Calculated properties

Compound, System, Theory, Remark, Result
amorphous In-Ga-Zn oxide (In:Ga:Zn = 2:1:3), "O atom (bonded to 1 In and 3 Zn; 3.90 Å from the defect) at an O vacancy holding one H (charge +1; as H on metal; the missing O was bonded to 1 In and 2 Zn; nearest metals Zn at 1.8 Å, In at 2.0 Å, Zn at 2.6 Å, Zn at 3.4 Å and Zn at 3.4 Å)", HSE06 on r2SCAN geometries, such values missed their lab check; a learned potential made the glass, ¹⁷O QCC (C_Q) -3.02 MHz
a-In-Zn-O (cation ratio In:Zn = 5:1), "O atom (bonded to 2 In and 2 Zn; 3.72 Å from the defect) at an O vacancy holding two H (charge +2; as one H on metal and a hydroxyl; the missing O was bonded to 3 In; nearest metals In at 2.0 Å, In at 2.1 Å, In at 2.3 Å, Zn at 3.4 Å and In at 3.6 Å)", LAK on r2SCAN geometries, such values missed their lab check; a learned potential made the glass, ¹⁷O QCC (C_Q) -1.53 MHz
amorphous In-Ga-Zn oxide (In:Ga:Zn = 1:4:1), "O atom (bonded to 3 Ga at 1.86 to 1.99 Å), defect-free, quenched sample 5", r2SCAN with semicore states, such values missed their lab check; a learned potential made the glass, ¹⁷O QCC (C_Q) 5.51 MHz
"amorphous mixed oxide of indium, gallium and zinc in the atomic proportions 3:1:1", "O atom (bonded to 2 In and 3 Zn; to 1 In and 3 Zn without the defect; 3.87 Å from the defect) at an O vacancy holding two H (charge +2; as one H on metal and a hydroxyl; the missing O was bonded to 1 In and 2 Ga; nearest metals Ga at 1.9 Å, Ga at 2.2 Å, In at 2.8 Å, In at 3.4 Å and In at 3.5 Å)", LAK on r2SCAN geometries, such values missed their lab check; a learned potential made the glass, ¹⁷O QCC (C_Q) 2.79 MHz
amorphous In-Ga-Zn oxide (In:Ga:Zn = 1:2:1), "O atom (bonded to 3 Ga; to 3 Ga and 1 Zn without the defect; 3.62 Å from the defect) at an O vacancy holding one H (charge -1; as H on metal; the missing O was bonded to 2 Ga and 1 Zn; nearest metals Ga at 1.4 Å, Ga at 2.1 Å, Zn at 2.6 Å, Ga at 2.9 Å and Ga at 3.1 Å)", LAK on r2SCAN geometries, "such values missed their lab check; a learned potential made the glass; it may ionize in a larger cell; metals trap two of the electrons, and in HSE06 such forms are almost never as stable as charge +1", ¹⁷O QCC (C_Q) 3.68 MHz
"amorphous mixed oxide of indium, gallium and zinc in the atomic proportions 2:3:1", "O atom (neighbours Ga at 1.87 Å (which has 6 O), In at 2.08 Å (6 O), In at 2.12 Å (5 O); 3.84 Å from the defect) at an O vacancy (charge +2; the missing O was bonded to 2 In and 2 Zn; nearest metals In at 1.8 Å, Zn at 2.0 Å, Zn at 2.3 Å, In at 3.0 Å and Ga at 3.3 Å)", r2SCAN, such values missed their lab check; a learned potential made the glass, ¹⁷O QCC (C_Q) 4.59 MHz; electric-field-gradient (EFG) asymmetry η 0.78
"a-InGaZnO4 (low density, 4.75 g/cc)", "O atom (bonded to 2 In, 1 Ga and 1 Zn; 3.38 Å from the defect) at an O vacancy (charge +2; the missing O was bonded to 1 In and 3 Zn; nearest metals Zn at 2.0 Å, Zn at 2.5 Å, In at 2.5 Å, Zn at 2.9 Å and Zn at 3.2 Å)", HSE06 on r2SCAN geometries, such values missed their lab check; a learned potential made the glass, ¹⁷O QCC (C_Q) 3.54 MHz
"amorphous mixed oxide of indium, gallium and zinc in the atomic proportions 1:3:2", "O atom (bonded to 1 In and 2 Ga; 3.35 Å from the defect) at an O vacancy (charge 0; the missing O was bonded to 2 In and 2 Zn; nearest metals Zn at 1.4 Å, In at 1.8 Å, Zn at 2.3 Å, In at 3.1 Å and Zn at 3.2 Å)", r2SCAN, such values missed their lab check; a learned potential made the glass, ¹⁷O QCC (C_Q) -2.46 MHz; electric-field-gradient (EFG) asymmetry η 0.79
amorphous In-Ga oxide (In:Ga = 2:1), "O atom (bonded to 4 In; 3.64 Å from the defect) at interstitial H (charge -1; as a hydroxyl; nearest metals In at 2.6 Å, In at 2.6 Å, Ga at 2.8 Å, Ga at 2.9 Å and In at 2.9 Å)", r2SCAN, "such values missed their lab check; a learned potential made the glass; it may ionize in a larger cell; metals trap two of the electrons, and in HSE06 such forms are almost never as stable as charge +1; includes a lasting rearrangement of the glass", ¹⁷O QCC (C_Q) -1.68 MHz; electric-field-gradient (EFG) asymmetry η 0.61
a-Ga-Zn-O (cation ratio Ga:Zn = 5:1), "O atom (bonded to 3 Ga; 3.64 Å from the defect) at interstitial H (charge -1; as a hydroxyl; nearest metals Ga at 2.4 Å, Ga at 2.5 Å, Ga at 2.6 Å, Ga at 3.1 Å and Ga at 3.2 Å)", HSE06 on r2SCAN geometries, such values missed their lab check; a learned potential made the glass; metals trap two of the electrons; includes a lasting rearrangement of the glass, ¹⁷O QCC (C_Q) 7.21 MHz
amorphous In-Ga-Zn oxide (In:Ga:Zn = 4:1:1), "O atom (bonded to 3 In and 1 Zn; 3.18 Å from the defect) at an O vacancy holding one H (charge +1; as H on metal; the missing O was bonded to 2 In and 1 Ga; nearest metals Ga at 1.7 Å, In at 2.4 Å, In at 2.6 Å, In at 3.3 Å and In at 3.6 Å)", HSE06 on r2SCAN geometries, "such values missed their lab check; a learned potential made the glass; the sign means little, as η is near 1", ¹⁷O QCC (C_Q) -3.06 MHz
"amorphous mixed oxide of indium, gallium and zinc in the atomic proportions 3:2:1", "O atom (bonded to 1 In, 1 Ga and 2 Zn; 3.35 Å from the defect) at interstitial H (charge -1; as a hydroxyl; nearest metals Zn at 2.4 Å, Ga at 2.4 Å, Ga at 2.5 Å, Ga at 2.7 Å and In at 2.9 Å)", HSE06 on r2SCAN geometries, "such values missed their lab check; a learned potential made the glass; metals trap two of the electrons, and in HSE06 such forms are almost never as stable as charge +1; includes a lasting rearrangement of the glass", ¹⁷O QCC (C_Q) 3.01 MHz
"amorphous mixed oxide of indium, gallium and zinc in the atomic proportions 1:3:6", "O atom (bonded to 1 In, 1 Ga and 2 Zn at 1.85 to 2.32 Å), defect-free, quenched sample 7", r2SCAN with semicore states, "such values missed their lab check; a learned potential made the glass; the sign means little, as η is near 1", ¹⁷O QCC (C_Q) 3.16 MHz
a-Ga-Zn-O (cation ratio Ga:Zn = 1:1), "O atom (bonded to 1 Ga and 3 Zn; 3.74 Å from the defect) at interstitial H (charge -1; as H on metal; nearest metals Zn at 1.6 Å, Zn at 1.8 Å, Ga at 3.1 Å, Ga at 3.1 Å and Zn at 3.3 Å)", r2SCAN, such values missed their lab check; a learned potential made the glass; usually not the lowest form at this charge, ¹⁷O QCC (C_Q) -2.16 MHz; electric-field-gradient (EFG) asymmetry η 0.25
amorphous In-Ga oxide (In:Ga = 1:5), "O atom (bonded to 2 In and 1 Ga; 3.76 Å from the defect) at interstitial H (charge +1; as a hydroxyl; nearest metals Ga at 2.4 Å, Ga at 2.5 Å, Ga at 2.6 Å, In at 2.8 Å and Ga at 2.8 Å)", HSE06 on r2SCAN geometries, such values missed their lab check; a learned potential made the glass, ¹⁷O QCC (C_Q) 5.96 MHz
a-In-Zn-O (cation ratio In:Zn = 1:5), "O atom (neighbours Zn at 1.95 Å (which has 4 O), Zn at 1.96 Å (4 O), Zn at 2.15 Å (4 O), In at 2.18 Å (6 O); 2.9 Å from the defect) at an O vacancy holding one H (charge +1; as H on metal; the missing O was bonded to 2 In and 2 Zn; nearest metals Zn at 2.0 Å, Zn at 2.0 Å, In at 2.2 Å, In at 2.9 Å and Zn at 3.2 Å)", HSE06 on r2SCAN geometries, "such values missed their lab check; a learned potential made the glass; the sign means little, as η is near 1", ¹⁷O QCC (C_Q) 1.64 MHz; electric-field-gradient (EFG) asymmetry η 0.77